| compound | space group | system | functional | remark | result |
|---|---|---|---|---|---|
| triclinic Mn3Fe3(PO4)4 | P-1, No. 2 | - | r2SCAN meta-GGA | - | modulus of rigidity 41 GPa; Young's modulus (Y) 106 GPa |
| tetragonal Sr4Ti3O10 | I4/mmm, No. 139 | temperature: 300 | Boltzmann equation in the hybrid HSE06 | - | average lattice thermal conductivity at 300 K from the Boltzmann transport equation (HSE06) 3.80 W/m·K; smallest eigenvalue of κ_lat (HSE06, phonon BTE, T = 300 K) 2.00 W/m·K; κph anisotropy ratio (max/min, 300 K, HSE06-BTE) 2.36; mean ratio of phonon linewidth to phonon frequency at 300 K from the Boltzmann equation with HSE06 force constants 5.80 %; coherence (tunnelling) conductivity normalised to total κL at 300 K (HSE06 + BTE) 30.00 % |
| orthorhombic In4Se3(0 1 0) surface | Pnnm, No. 58 | - | r2SCAN meta-GGA | - | E_vac − E_VBM 5.14 eV |
| triclinic AsTeSe2 | P1, No. 1 | gap: HSE06, wavelength: 589, thickness: 500 | r2SCAN with independent particles and HSE06's gap, where absorption reaches 1 per μm | by direct transitions alone, 0.55 eV above the indirect gap | absorption onset (α = 1 μm⁻¹) 2.02 eV |
| monoclinic InSb3Se6 | P21/m, No. 11 | - | r2SCAN+rVV10 | - | atomic volume 27.9 A^3/atom |
| orthorhombic AgZnGaTe3 | C2221, No. 20 | temperature: 600, bands: hse06, carriers: holes, doping: 19 | r2SCAN's bands fitted to HSE06's (with spin-orbit coupling) | - | energy gap Eg of the band structure used, at the HSE06+SOC level 1.20 eV |
| tetragonal Sc4TaRu5(1 1 1) surface | P4/mmm, No. 123 | - | r2SCAN meta-GGA | - | work function φ 4.02 eV |
| monoclinic CaCu2V2O8 | P21/c, No. 14 | - | r2SCAN+U | - | thermal-conductivity-weighted median phonon mean free path Λ50 at 300 K (Boltzmann transport, r2SCAN with Hubbard U) 14.9 nm; four-phonon contribution to the total scattering rate of heat-carrying phonons at 300 K (BTE, r2SCAN+U) 17.0 % |